A (0 1 0)-oriented surface of KWBr$_6$ [Cm, no. 8] (slab: large) was studied in learned potential, on a structure that it relaxed and DFT didn't, where its S adsorption energy from a machine-learned potential (geometry optimized with that potential, not DFT) equals 0.68 eV.

Within learned potential, on a structure that it relaxed and DFT didn't, a (1 3 $\bar{1}$)-oriented surface of VNi$_4$Ge [C2/m, no. 12] (slab: large) is found to have a S adsorption energy from a machine-learned potential (geometry optimized with that potential, not DFT) of -2.22 eV.

The (01-12) surface of Pd20Te7 [R-3] (slab: large) was studied in learned potential, on a structure that it relaxed and DFT didn't, where its S adsorption energy from a machine-learned potential (geometry optimized with that potential, not DFT) equals -1.57 eV.

A (0 1 0)-oriented surface of Mn$_4$Fe$_8$Ge$_3$Si [C2/m, no. 12] (slab: large) was studied in learned potential, on a structure that it relaxed and DFT didn't, where its S adsorption energy from a machine-learned potential (geometry optimized with that potential, not DFT) equals -2.91 eV.